[r2SCAN meta-GGA] excess Li atom in non-crystalline TiSi₂O₆, q = +1, ensemble mean over amorphous models, lowest-energy site in each (remark: this method missed its lab check; a learned potential made the glass): dNN of Li = 1.87 Å